DFT results

OFR2 gives a neutral As-on-N antisite (site 2 of 3) in In6N5As (Cm) (36-atom cell, from the pure elements) (remark: doubtful: it includes the strain energy of another functional's geometry) an E_f of 1.05 eV.
DFT-r2SCAN predicts that a slab model of the (100) surface of PdPtZn4 (about 8 Å thick (on the ordered crystal's own axes)) has a density of states within about 0.2 eV of the Fermi energy of 0.295 states/eV per atom.
DFT-PBEsol gives CrFe6Mn3Mo2 (#71) an average nearest-neighbor distance around Mo (CN = 8) of 2.491 angstrom.
DFT-PBEsol predicts that Si_Ge (5-fold site) in Ca2Ge3Ir4Zn (#21) (1 in 9) has a density of states within about 0.4 eV of the Fermi energy of 0.372 states/eV per atom.
DFT-r2SCAN predicts that H_i⁰ in AcFeH6Na (#156) (27-atom cell, from the pure elements) has an E_f of 0.96 eV.
DFT-r2SCAN predicts that Pb_Sn (site 1 of 7) in Ge6Si3Sn7 (#6) (1 in 14) has an a of 5.965 angstrom, a unit cell dimension b of 4.259 angstrom, a length of lattice vector c of 17.24 angstrom, an average nearest-neighbor distance at the 4-coordinate dopant site of 2.691 angstrom and a relative variation of the volume per atom of 0.635 %.
optB88-vdW gives Au_In (4-fold site) in In3La2MgZn4 (#21) (1 in 9) (remark: doubtful: it includes the strain energy of another functional's geometry) a ΔE_sub of -0.23 eV.
DFT-r2SCAN gives Cd_Zn⁰ (site 1 of 2) in CdSe2Zn (#160) (32-atom cell) an average outward displacement of the defect's nearest neighbors of 0.137 angstrom and a greatest distance moved by any host atom of 0.146 angstrom.
DFT-PBEsol gives V_F⁰ in a sheet of CF2Sc2 (35-atom cell) (remark: doubtful) a total spin magnetic moment of the cell of 0.276 Bohr magnetons and a largest on-site spin moment of 0.016 Bohr magnetons.
HSEsol predicts that the (110) surface of Y5Ag (P4/mmm) (7.5 Å film) has a density of states within about 0.2 eV of the Fermi energy of 1.351 states/eV per atom.
MACE-MPA-0 (machine-learned potential) gives the (11-20) surface of K4ZnSb2 (R-3m) (5.9 Å film) a surface energy per unit area of 0.20 J m⁻².
DFT-PBEsol gives Br_Te in HfTe4 (#15) (1 in 24) an a of 9.222 angstrom, a unit cell dimension b of 9.240 angstrom, a length of lattice vector c of 7.082 angstrom, an average nearest-neighbor distance at the 3-coordinate dopant site of 2.912 angstrom and a relative variation of the volume per atom of 0.586 %.
DFT-r2SCAN gives AgCuIn2Se2Te2 (#5) an a of 8.655 angstrom, a unit cell dimension b of 12.27 angstrom and a length of lattice vector c of 6.156 angstrom.
DFT-HSE06 predicts that Cu_i⁰ in As2In5N2P (#8) (30-atom cell, from the pure elements) (remark: doubtful: it includes the strain energy of another functional's geometry) has an E_f of 0.54 eV.
TM gives a (001)-oriented surface of BiCuPdSe3 (#19) (20.0 Å film) an electron affinity of 4.31 eV.
DFT-HSE06 predicts that the (100) surface of Sn5SSe4 (C2/m) (12.1 Å film) has a computed VBM–CBM gap of 1.17 eV.